First-principles data

A Ga-on-In substitution (Ga_In) (6-fold site) in calcium manganese indium selenide CaMnIn4Se8 (R3m) (1-in-8 replacement) was studied in DFT (r2SCAN), where its substitution energy equals 0.5 eV.